{"compound": "Si2N2O", "space_group": "Cmc21", "system": "O on N's site, charge 0, spin 1/2, about C1 symmetry, nucleus: O with 2 Si at 1.62 Å, 3.48 Å from the atom with the most spin", "method": "DFT-HSE06", "remark": "this charge is never the stable one", "smallest-magnitude principal value of the ¹⁷O hyperfine tensor [MHz]": -5.78, "¹⁷O principal hyperfine coupling constant (middle by magnitude) [MHz]": -5.82, "¹⁷O principal hyperfine coupling constant (largest in magnitude) [MHz]": -10.2, "core-polarisation term of the isotropic ¹⁷O HFCC [MHz]": 0.84}
{"compound": "HfO₂", "space_group": "Pca2₁, No. 29", "system": "substitutional C on the O site (C(O)), charge +1, spin 1/2, on the O site with 4 Hf at a mean 2.18 Å, about C1 symmetry, nucleus: O with 4 Hf at 2.14 to 2.22 Å, 2.78 Å from the atom with the most spin", "method": "DFT-HSE06", "remark": "the electron may be partly the host's own", "smallest-magnitude principal value of the ¹⁷O hyperfine tensor [MHz]": -5.14, "¹⁷O principal hyperfine coupling constant (middle by magnitude) [MHz]": -5.25, "¹⁷O principal hyperfine coupling constant (largest in magnitude) [MHz]": -13.7, "core-polarisation term of the isotropic ¹⁷O HFCC [MHz]": 2.01}